At the r2SCAN meta-GGA level, a Ga atom (bonded to 4 O; 2.87 Å from the defect) at interstitial H (charge -1; as a hydroxyl; nearest metals Ga at 2.5 Å, In at 2.6 Å, In at 2.9 Å, Ga at 2.9 Å and In at 3.0 Å) in InGaZnO4 in a low-density amorphous state at 5.24 g/cm³ (remark: not checked against measurements; a learned potential made the glass; metals trap two of the electrons, and in HSE06 such forms are almost never as stable as charge +1; includes a lasting rearrangement of the glass; without the cell's charged background, about 0.2 eV higher per unit of positive charge; with the core hole its sign may differ) shows an initial-state Ga 1s binding-energy shift (relative to its element's mean in the defect-free film) of 0.01 eV and an initial-state Ga 1s binding-energy shift (relative to the same atom without the defect) of 0.20 eV.